First-principles data

[r2SCAN+D3(BJ)] Sn2TiS2Te2Se2 (C2/m): shortest center-to-vertex distance in the Se coordination polyhedron = 2.590 Å, longest Se–X distance (X = first-shell neighbor) = 2.709 Å
[DFT (r2SCAN)] Zr4PSe5 (C2/m): shortest center-to-vertex distance in the Se coordination polyhedron = 2.671 Å, longest Se–X distance (X = first-shell neighbor) = 2.775 Å
[hybrid DFT (HSE06)] Ag2BaGeS3Se (P21): shortest center-to-vertex distance in the Se coordination polyhedron = 2.353 Å, longest Se–X distance (X = first-shell neighbor) = 2.843 Å
[DFT (r2SCAN)] SnHg2Cu4GeSe8 (Amm2), +2.25% [010]/[100] shear strain (remark: doubtful: the differences between the cells may be largely numerical noise or rounding): shortest center-to-vertex distance in the Se coordination polyhedron = 2.410 Å
[r2SCAN+D3(BJ)] C14H8Se2 (P21/c): shortest center-to-vertex distance in the Se coordination polyhedron = 1.880 Å, longest Se–X distance (X = first-shell neighbor) = 1.885 Å